{"compound": "EuH2", "space_group": "Pnma", "system": "(001) surface, 10.4 Å film", "method": "GGA-PBEsol", "distance between the film's outermost nuclei [Å]": 8.877, "shortest distance between two atoms [Å]": 2.272}
{"compound": "hexagonal VB2", "system": "Mo-on-vanadium substitution (Mo_V), site fraction 1/8", "method": "SCAN", "density of states within about 0.4 eV of the Fermi level [states/eV per atom]": 0.363}